{"formula": "MgTiIr2", "sg": "Fm-3m", "xc": "DFT (LDA)", "magnetic moment per atom [μB/atom]": 0.00}
{"formula": "calcium lead bromide CaPb3Br8", "sg": "Pm-3m", "xc": "r2SCAN+rVV10", "magnetic moment per atom [μB/atom]": 0.00}
{"formula": "lambda-Ta2O5", "sg": "Pbam", "xc": "r2SCAN+rVV10", "magnetic moment per atom [μB/atom]": 0.00}
{"formula": "RaCeO3", "sg": "Pm-3m", "xc": "DFT-r2SCAN", "magnetic moment per atom [μB/atom]": 0.00}
{"formula": "K3GeF7", "sg": "P4/mbm", "xc": "DFT-r2SCAN", "magnetic moment per atom [μB/atom]": 0.00}
{"formula": "Ba3Ni4P4H2", "sg": "I4/mmm", "xc": "DFT-r2SCAN", "magnetic moment per atom [μB/atom]": 0.00}
{"formula": "RbInBr2F2", "sg": "P4/mmm", "xc": "DFT-r2SCAN", "magnetic moment per atom [μB/atom]": 0.00}
{"formula": "mercury aluminum fluoride HgAlF4", "sg": "P-1", "xc": "r2SCAN+D4", "magnetic moment per atom [μB/atom]": 0.00}
{"formula": "ScRhPdSn", "sg": "F-43m", "xc": "DFT-r2SCAN", "magnetic moment per atom [μB/atom]": 0.00}
{"formula": "zinc antimonide Zn7Sb2", "sg": "R-3m", "xc": "r2SCAN+rVV10", "magnetic moment per atom [μB/atom]": 0.00}
{"formula": "potassium zirconium telluride K2ZrTe3", "sg": "Cmc21", "xc": "r2SCAN+rVV10", "magnetic moment per atom [μB/atom]": 0.00}
{"formula": "CsI2Cl", "sg": "Pnma", "xc": "r2SCAN+rVV10", "magnetic moment per atom [μB/atom]": 0.00}
{"formula": "Zr2Ir intermetallic", "sg": "I4/mcm", "xc": "DFT (LDA)", "magnetic moment per atom [μB/atom]": 0.00}
{"formula": "samarium gallium nitride Sm3GaN", "sg": "Pm-3m", "xc": "DFT-r2SCAN", "remark": "4f moments left out", "magnetic moment per atom [μB/atom]": 0.00}
{"formula": "thorium molybdenum carbide Th2MoC2", "sg": "C2/m", "xc": "DFT-r2SCAN", "magnetic moment per atom [μB/atom]": 0.00}
{"formula": "anti-CdI2-type dititanium oxide", "sg": "P-3m1", "xc": "DFT-r2SCAN", "magnetic moment per atom [μB/atom]": 0.00}
{"formula": "ThSb2", "sg": "P4/nmm", "xc": "DFT-r2SCAN", "magnetic moment per atom [μB/atom]": 0.00}
{"formula": "YThPd2Sn2 intermetallic", "sg": "P3m1", "xc": "DFT-r2SCAN", "magnetic moment per atom [μB/atom]": 0.00}
{"formula": "LaMgSbAs", "sg": "P4/nmm", "xc": "DFT-r2SCAN", "magnetic moment per atom [μB/atom]": 0.00}
{"formula": "LaRuH4", "sg": "Ama2", "xc": "r2SCAN+rVV10", "magnetic moment per atom [μB/atom]": 0.00}
{"formula": "Rb2WO4", "sg": "Cmcm", "xc": "DFT-r2SCAN", "magnetic moment per atom [μB/atom]": 0.00}
{"formula": "LiCuSn intermetallic", "sg": "P63/mmc", "xc": "DFT-PBE", "magnetic moment per atom [μB/atom]": 0.00}
{"formula": "nickel thallium tin selenide Ni3TlSnSe2", "sg": "R-3m", "xc": "DFT-r2SCAN", "remark": "the magnetic order is undecided", "magnetic moment per atom [μB/atom]": 0.12}
{"formula": "Mg3Pd2AgIn3 intermetallic", "sg": "P-62m", "xc": "DFT-PBE", "magnetic moment per atom [μB/atom]": 0.00}